DFT (PBE) run on normal spinel Ga2MgO4, -2% biaxial strain in the (001) plane finished: total energy per atom referenced to zero strain = 5.739 meV atom⁻¹, average in-plane stress (tensile positive) = -4.203 GPa
DFT (PBEsol) run on CdMgSSe (space group No. 25), +1% uniaxial strain along [010], other dimensions held finished: total energy per atom referenced to zero strain = 0.521 meV atom⁻¹, σ_uniaxial (tensile > 0) = 0.820 GPa
GFN1-xTB (tight binding) run on In4PAs3 (space group R3m), -1.2% uniaxial strain along [11-20] finished: total energy per atom referenced to zero strain = 0.586 meV atom⁻¹, σ_uniaxial (tensile > 0) = -0.569 GPa
revPBE+D3(BJ) run on HgSrPBr (space group No. 25), +2% uniaxial strain along [010], other dimensions held finished: total energy per atom referenced to zero strain = 1.855 meV atom⁻¹, σ_uniaxial (tensile > 0) = 1.041 GPa